- Mn2 Ni1 Pt1 Sb2 [P-62m]: PET-OMat-S (machine-learned potential) lowest ω_opt(Γ) (< 0 if imaginary) -38.22 cm⁻¹